aluminum carbide (Al2C) [No. 164], (11-20) surface, 6.2 Å film
functional: LDA
mean density of states in a window of roughly ±0.2 eV centred on E_F: 0.214 states/eV per atom

Zr4VCN4 [I4mm], (110) surface, 9.0 Å film
functional: HSE06
mean density of states in a window of roughly ±0.2 eV centred on E_F: 0.168 states/eV per atom
near-E_F spin polarization: 8.23 %
largest local magnetic moment (spin contribution): 1.880 μ_B

PdAuNiSn2 [P3m1], (11-20) surface, 4.4 Å film
functional: LDA
remark: doubtful
mean density of states in a window of roughly ±0.2 eV centred on E_F: 0.594 states/eV per atom

Ta2Rh2In, (001) film, about 8 Å thick (on the ordered crystal's own axes), with V for the outermost Ta
functional: PBEsol
mean density of states in a window of roughly ±0.2 eV centred on E_F: 1.489 states/eV per atom
near-E_F spin polarization: 72.75 %
largest local magnetic moment (spin contribution): 1.799 μ_B

(10-10) delta-Pd2Al3 surface, 10.9 Å film
functional: HSE06
mean density of states in a window of roughly ±0.2 eV centred on E_F: 0.303 states/eV per atom

TaRuCo2 [I4/mmm], (100) surface, 9.2 Å film
functional: LDA
mean density of states in a window of roughly ±0.2 eV centred on E_F: 1.280 states/eV per atom

Ta-Nb-Au compound TaNbAu2 [No. 35], (010) surface, 8.4 Å film
functional: r2SCAN
mean density of states in a window of roughly ±0.2 eV centred on E_F: 0.730 states/eV per atom

U-Pb compound UPb2 [No. 65], (100) surface, 9.0 Å film
functional: PBEsol
mean density of states in a window of roughly ±0.2 eV centred on E_F: 1.791 states/eV per atom
near-E_F spin polarization: 9.42 %